Na3Ba3P2Sb (P-62m, #189) by r2SCAN+D4 (remark: doubtful) -> mean high-frequency relative permittivity 7.688, zero-frequency electronic refractive index (directional average) 2.773
Mg3AuAg2 (P4/mmm) by MS-PBEl -> formation energy per atom -0.42 eV atom⁻¹
KLi2F3 (Immm, #71), ε_biax = +1.6% in the (010) plane by LDA (remark: without LO-TO splitting) -> highest optical phonon frequency at Γ 488 cm-1
Te2Se (Pnnm, #58) by HSEsol -> theoretical smallest valence-to-conduction band gap at the same k-point 0.739 eV
Pb2Hg4Se3S3 (P1, #1), ε_biax = +1% in the (001) plane by PBEsol -> volume per atom 29.0 Å^3/atom
PtAu2Hg (Cmm2, #35) by PET-OMat-S (machine-learned potential) -> volume per atom 18.1 Å^3/atom
La2LuY3Bi6 (C2/m, #12) by HISS -> mean density of states in a window of roughly ±0.4 eV centred on EF 0.086 states/eV per atom, energy of mixing ΔE_mix (reference states: LaYBi2 and LuYBi2, both in space group R-3m) 10.23 meV atom⁻¹
TlO3Cl (R3m, #160) by LDA -> formation energy per atom -0.57 eV atom⁻¹; vs lab value: TlO3Cl (phase not stated): formation enthalpy -134 kJ/mol (298 K)